Calculated properties

With DFT-HSE06, we obtain for Mg2CdZnS4 [No. 156] a ρ_calc of 3.250 g cm⁻³, an average distance from each atom to its closest neighbor of 2.426 angstrom, a length of lattice vector a of 4.000 angstrom, a unit-cell edge length c of 13.08 angstrom and a mean distance d_avg of the 4 nearest atoms from the Cd site of 2.520 angstrom.
With DFT-r2SCAN, we obtain for Pd4Ni [No. 166] (spins alternating (11-20) planes) a ρ_calc of 11.23 g cm⁻³ and an average distance from each atom to its closest neighbor of 2.635 angstrom.
Calculations on ZrSi5Ge6 [No. 21] with DFT-r2SCAN yield a ρ_calc of 4.073 g cm⁻³, an average distance from each atom to its closest neighbor of 2.430 angstrom, a length of lattice vector a of 5.614 angstrom, a lattice constant b of 17.15 angstrom, a unit-cell edge length c of 5.652 angstrom and a mean distance d_avg of the 4 nearest atoms from the Zr site of 2.626 angstrom.
With DFT-PBEsol, we obtain for Co5B2 [No. 15] a ρ_calc of 8.450 g cm⁻³, an average distance from each atom to its closest neighbor of 1.999 angstrom, a length of lattice vector a of 11.18 angstrom, a lattice constant b of 4.383 angstrom, a unit-cell edge length c of 5.118 angstrom and an angle β between the conventional lattice vectors a and c of 97.64 °.
With DFT-r2SCAN, we obtain for Cd2Zn3S4Te [No. 160] a ρ_calc of 4.795 g cm⁻³, an average distance from each atom to its closest neighbor of 2.415 angstrom, a length of lattice vector a of 4.016 angstrom, a unit-cell edge length c of 50.35 angstrom and a mean distance between the Cd site and its first-shell neighbors of 2.609 angstrom.
Calculations on InCdCrBr6 [No. 149] with DFT-PBEsol yield a ρ_calc of 4.547 g cm⁻³, an average distance from each atom to its closest neighbor of 2.602 angstrom, a length of lattice vector a of 6.825 angstrom, a unit-cell edge length c of 6.868 angstrom and a mean distance d_avg of the 6 nearest atoms from the In site of 3.179 angstrom.
Calculations on Mg5ZnSSe5 [No. 146] with DFT-HSE06 yield a ρ_calc of 3.382 g cm⁻³, an average distance from each atom to its closest neighbor of 2.481 angstrom, a length of lattice vector a of 7.199 angstrom, a unit-cell edge length c of 20.14 angstrom and a mean distance d_avg of the 4 nearest atoms from the Zn site of 2.476 angstrom.
Calculations on Ir3GaGe2 [No. 191] with DFT-PBEsol yield a ρ_calc of 13.04 g cm⁻³, an average distance from each atom to its closest neighbor of 2.549 angstrom, a length of lattice vector a of 5.449 angstrom, a unit-cell edge length c of 3.921 angstrom and a mean distance d_avg of the 10 nearest atoms from the Ir site of 2.640 angstrom.
Calculations on CoNi2Ge4 [No. 166] with DFT-r2SCAN yield a ρ_calc of 7.778 g cm⁻³, an average distance from each atom to its closest neighbor of 2.379 angstrom, a length of lattice vector a of 3.708 angstrom, a unit-cell edge length c of 25.11 angstrom and a mean distance d_avg of the 8 nearest atoms from the Co site of 2.421 angstrom.
With DFT-r2SCAN, we obtain for CoGaAl [No. 131] a ρ_calc of 5.928 g cm⁻³, an average distance from each atom to its closest neighbor of 2.424 angstrom, a length of lattice vector a of 4.080 angstrom, a unit-cell edge length c of 5.238 angstrom and a mean distance d_avg of the 10 nearest atoms from the Co site of 2.463 angstrom.
Calculations on LiCr2IO6 [No. 146] with DFT-HSE06 yield a ρ_calc of 5.124 g cm⁻³, an average distance from each atom to its closest neighbor of 1.968 angstrom, a length of lattice vector a of 5.274 angstrom, a unit-cell edge length c of 13.47 angstrom and a mean distance d_avg of the 6 nearest atoms from the Cr site of 1.992 angstrom.
With DFT-r2SCAN, we obtain for TaNbC2 [No. 12] (C2/m order) a ρ_calc of 11.04 g cm⁻³, an average distance from each atom to its closest neighbor of 2.218 angstrom, a length of lattice vector a of 10.49 angstrom, a lattice constant b of 3.167 angstrom, a unit-cell edge length c of 8.938 angstrom and an angle β between the conventional lattice vectors a and c of 115.2 °.
With DFT-r2SCAN, we obtain for Sc2CuIn3 [P3m1] a ρ_calc of 6.450 g cm⁻³, an average distance from each atom to its closest neighbor of 2.791 angstrom, a length of lattice vector a of 4.558 angstrom, a unit-cell edge length c of 7.124 angstrom and a mean distance between the In site and its first-shell neighbors of 2.860 angstrom.
With DFT-r2SCAN, we obtain for TiNb5Ge3 [No. 146] a ρ_calc of 7.413 g cm⁻³, an average distance from each atom to its closest neighbor of 2.593 angstrom, a length of lattice vector a of 5.845 angstrom, a unit-cell edge length c of 16.59 angstrom and a mean distance d_avg of the 6 nearest atoms from the Ge site of 2.604 angstrom.
With DFT-r2SCAN, we obtain for WPt5 [P-62m] a ρ_calc of 20.96 g cm⁻³, an average distance from each atom to its closest neighbor of 2.759 angstrom, a length of lattice vector a of 4.822 angstrom, a unit-cell edge length c of 4.562 angstrom and a mean distance d_avg of the 12 nearest atoms from the W site of 2.779 angstrom.
Calculations on TaWRh4Ni2 [No. 5] with DFT-r2SCAN yield a ρ_calc of 13.73 g cm⁻³, an average distance from each atom to its closest neighbor of 2.620 angstrom, a length of lattice vector a of 10.14 angstrom, a lattice constant b of 9.311 angstrom, a unit-cell edge length c of 6.907 angstrom and an angle β between the conventional lattice vectors a and c of 96.15 °.